Simulation summary

Calculations on a freestanding (111)-oriented ZrO₂ thin film 5 cation layers thick, cut from the ferroelectric orthorhombic Pca2_1 phase (polarization along c, chlorine substituted for oxygen 2:1 on both surfaces, 1 O replaced per surface per 46 Å² cell) with one-shot HSE06 on r²SCAN+rVV10 orbitals and geometries (remark: not checked against measurements; it may have no barrier to the lower form; only metastable) yield a change in ionization potential relative to the bare film (from the bulk VBM, averaged over both surfaces) of 0.63 eV.
Calculations on a freestanding Hf₀.₅Zr₀.₅O₂ membrane with (111) faces and 5 cation layers, derived from the monoclinic P21/c polymorph (alternating Hf and Zr planes, 2 H₂O adsorbed per 49 Å² cell on each surface) with one-shot HSE06 on r²SCAN+rVV10 orbitals and geometries (remark: not checked against measurements; sensitive to the arrangement of H) yield a change in ionization potential relative to the bare film (from the bulk VBM, averaged over both surfaces) of -0.42 eV.
With one-shot HSE06 on r²SCAN+rVV10 orbitals and geometries, we obtain for a free-standing HfO₂ slab (parent phase: tetragonal P42/nmc, orientation: (101), cation layers: 5) (reference cell for hkl: 3.6 × 3.6 × 5.2 Å, adsorbate loading per face: 4 HF per 45 Å²) (remark: not checked against measurements; it may have no barrier to the lower form; sensitive to the arrangement of H; only metastable) a change in ionization potential relative to the bare film (from the bulk VBM, averaged over both surfaces) of -1.04 eV.